First-principles data

| Formula | Case | Theory | Strain energy E_s [meV atom⁻¹] | σ_uniaxial (tensile > 0) [GPa] |
|---|---|---|---|---|
| zinc blende boron monophosphide | +1% uniaxial strain along [111] | TPSS | 1.422 | 3.961 |
| zinc blende boron monoarsenide | +3.6% uniaxial strain along [111] | LDA | 17.41 | 11.38 |